formula; case; theory; mean travel of the anions relative to the cations [Å]; effective charge of an anion over its travel [e]
polar orthorhombic (Pca21) HfO2; (001) film, ε_biax = -1%, homogeneous ferroelectric switching, layer-swapping path (polar to spacer, spacer to polar); r2SCAN+rVV10; 0.588; -1.98
yttrium-doped ZrO2 in the polar Pca2_1 phase, Y on 6.25% of cation sites with compensating V_O on 1.56% of O sites; Zr30Y2O63 SQS (one configuration), (111) film strained biaxially by +1%, collective polarization reversal, o-t-o path; r2SCAN+rVV10; 0.508; -1.97
Pca2₁ Hf0.5Zr0.5O2 with 18.8% Ce on the cation sites; stress-free, single Hf13Zr13Ce6O64 special quasirandom structure, collective polarization reversal through the Pbcm intermediate with oxygen crossing the cation planes; r2SCAN+rVV10; 0.785; -2.04